First-principles data

Q: What does Tersoff (force field) give for Ge7Si9 (space group Pm, monoclinic) (+1.2% isotropic strain within the (010) plane)?
A: The atomic volume is 21 Å³/atom.